Simulation summary

Compound	Space group	Functional	ε1 at 633 nm	Imaginary part of the relative permittivity at 633 nm
Zn3PtRh2	P-3m1	r2SCAN meta-GGA	-1.8	19